- tetragonal EuCu9Sn4 (I4/mcm, tetragonal): r2SCAN enthalpy of formation -0.15 eV atom⁻¹
- Y5ZrIr6 (Cmmm): r2SCAN enthalpy of formation -0.87 eV atom⁻¹
- triclinic Cu2NiSe4 (P-1, triclinic): r2SCAN enthalpy of formation -0.19 eV atom⁻¹
- orthorhombic CaAgIn6 (Cmmm, orthorhombic): r2SCAN enthalpy of formation -0.17 eV atom⁻¹
- Ba3IrAu (P21/m): r2SCAN enthalpy of formation -0.43 eV atom⁻¹
- Cu14AuSn (Amm2): r2SCAN enthalpy of formation 0.05 eV atom⁻¹
- cubic LiCu3HfSe4 (P-43m, cubic): r2SCAN enthalpy of formation -0.82 eV atom⁻¹
- orthorhombic RbAgPuS3 (Cmcm, orthorhombic): r2SCAN+rVV10 enthalpy of formation -1.42 eV atom⁻¹
- monoclinic Sr2PtSi2 (C2/m, monoclinic): r2SCAN enthalpy of formation -0.74 eV atom⁻¹
- hexagonal LaZrNi8B2 (P6/mmm, hexagonal): r2SCAN enthalpy of formation -0.42 eV atom⁻¹
- tetragonal La5Zn2Sb (I4/mcm, tetragonal): r2SCAN enthalpy of formation -0.55 eV atom⁻¹
- tetragonal Sc2MgGaC (P4/mmm, tetragonal): r2SCAN enthalpy of formation -0.50 eV atom⁻¹
- tetragonal Ni4AgZn5 (P4/mmm, tetragonal): r2SCAN enthalpy of formation -0.21 eV atom⁻¹
- tetragonal Tl5Po2Cl (I4/mcm, tetragonal): r2SCAN+rVV10 enthalpy of formation -0.48 eV atom⁻¹
- tetragonal Ba4As2S (I-42d, tetragonal): r2SCAN+rVV10 enthalpy of formation -1.69 eV atom⁻¹
- La3SnAs (Pnma): r2SCAN+rVV10 enthalpy of formation -1.15 eV atom⁻¹